Calculations on a regular Si-N bond near the interface of Si3N4 on Si(001) (0.5 Å into the Si from interface 1, total charge 0, reaction: Si-N + H2O → Si-OH + H-N) with HISS (remark: one path at one site in one model; the start is hardly a minimum; not checked against measurements) yield an energy of the reaction-path starting point relative to the neutral site and H2O at infinite separation of 0.87 eV.